Simulation summary

CuC2S2O6F6 in P-1, (111) surface, ending in CS over OF, from the bulk band edges / r2SCAN+rVV10 / VBM depth below vacuum 6.69 eV
SrPdAu4 in P-6m2, (0001) surface, ending in 3 Au over SrPdAu / r2SCAN / work function Φ 4.75 eV
Mg2B2O5 in P-1, Pm on Mg's site, site 2i at 0.23 0.21 0.35 / r2SCAN with HSE06 band edges / free-to-bound emission linewidth at 300 K (hole capture in charge state 0) 1.00 eV
Li3LaAs2 in P-3m1, No. 164, (0001) face, half a plane of Li termination above Li and As, from the bulk band edges / r2SCAN / CBM depth below vacuum 2.43 eV